First-principles data

Calculations on monoclinic Fe3CoB4 in Pm, No. 6 (-2.25% (001) biaxial strain) with DFT (PBE) yield a D(E) averaged from about 0.2 eV below to about 0.2 eV above E_F of 0.623 states/eV per atom, a spin polarisation of the electronic states near the Fermi level of -68.90 %, a maximum site-projected spin moment of 1.341 Bohr magnetons and an average in-plane stress (tensile positive) of -10.78 GPa.